Calculated properties

half-Heusler ZnLiAs (F-43m) | r2SCAN+SOC | r2SCAN gap with the coupling: 1.13 eV; vs measured: band gap 1.5 eV (direct)
AlLa2SrN (P4/mmm) | r2SCAN+rVV10 | permittivity at 633 nm (ε1): 0.61 | permittivity at 633 nm (ε2): 19